With r2SCAN, we obtain for ZnAlAsTe (space group P-421m) a ΔH_f of -0.6 eV per atom.
Calculations on Ca3HfP2Se2 (space group #166) with r²SCAN+rVV10 yield a D_calc of 4.68 g/cc, an energy above the convex hull of competing phases of 42 meV/atom and a crystal binding energy relative to isolated atoms of 5.09 eV per atom.
Calculations on the (201) surface of HfMo7 (space group C2/m) with r2SCAN yield a vacuum work function of 4.5 eV.
Calculations on W35C37 (space group P-6m2) with r2SCAN yield a D_calc of 15.27 g/cc, an energy above the convex hull of competing phases of 63 meV/atom, a crystal binding energy relative to isolated atoms of 7.90 eV per atom and a N(E_F) of 0.21 per eV per atom.